Formula & Space group & Case & Functional & Remark & Result \\
\hline
stannite-type Cu$_{2}$CdSnTe$_{4}$ & - & Ir substitutional on Cd, substituted fraction x = 1/4 & SCAN0 & doubtful: the moment doesn't fit the electron count, so bands are partly filled on this k-mesh & computed gap between the highest occupied and lowest unoccupied levels 0.000 eV; M$_{tot}$ per cell 0.750 μB; max. atomic spin moment m$_{s}$ 0.496 μB \\
Ti4Pt4Ge3Si & R3m & Cu substituting for Pt (site 4 of 4), 1 in 12 & GGA-PBEsol & - & computed gap between the highest occupied and lowest unoccupied levels 0.000 eV \\
Cd7 S3 Se1 Te3 & Cm & - & LDA & - & computed gap between the highest occupied and lowest unoccupied levels 0.000 eV \\
hexagonal YGaO$_{3}$ & P6$_{3}$cm & Fe substitutional on Ga, substituted fraction x = 1/6 & HSE & - & computed gap between the highest occupied and lowest unoccupied levels 3.649 eV; M$_{tot}$ per cell 5 μB; max. atomic spin moment m$_{s}$ 4.065 μB \\
B2 K1 O6 Ta1 & Pmn2$_{1}$ & P substitutional on O (site 2 of 4), substituted fraction x = 1/24 & HSE & - & computed gap between the highest occupied and lowest unoccupied levels 1.753 eV; M$_{tot}$ per cell 1 μB; max. atomic spin moment m$_{s}$ 0.524 μB \\
Li1 Mn1 Sb1 & P4/nmm & neutral Sb interstitial, 24-atom supercell & r2SCAN+rVV10 & doubtful: the moment doesn't fit the electron count, so bands are partly filled on this k-mesh & computed gap between the highest occupied and lowest unoccupied levels 0.000 eV \\
ordered W$_{0.5}$Mo$_{0.5}$S$_{1.25}$Te$_{0.75}$ & P3m1 & Sc substitutional on W (next to 6 S), substituted fraction x = 1/6 & HSE & - & computed gap between the highest occupied and lowest unoccupied levels 0.000 eV \\
F12 Mn1 Ta2 & - & neutral F monovacancy (site 6 of 6) in a sheet, 30-atom supercell & GGA-PBEsol & - & computed gap between the highest occupied and lowest unoccupied levels 0.984 eV \\
GaAl6P6Sb & Cm & - & PBEsol+D3(BJ) & - & computed gap between the highest occupied and lowest unoccupied levels 0.000 eV \\
Ba1 Mn1 P2 S8 & P$\bar{3}$ & As substitutional on P, substituted fraction x = 1/6 & HSE & - & computed gap between the highest occupied and lowest unoccupied levels 0.534 eV; M$_{tot}$ per cell 9 μB; max. atomic spin moment m$_{s}$ 3.639 μB \\
RbGeBr2I & P21/m & Te substituting for I, 1 in 6 & HSE & - & computed gap between the highest occupied and lowest unoccupied levels 0.000 eV \\
As2 Ta1 & C2/m & neutral P interstitial, 36-atom supercell & GGA-PBEsol & - & computed gap between the highest occupied and lowest unoccupied levels 0.000 eV \\